* Y$_2$SiGeO$_7$ in Cm, No. 8: DFT (LDA) (remark: doubtful: it includes the strain energy of another functional's geometry) energy of mixing from Y2Si2O7 and Y2Ge2O7 in the C2/m structure 5.643 meV/atom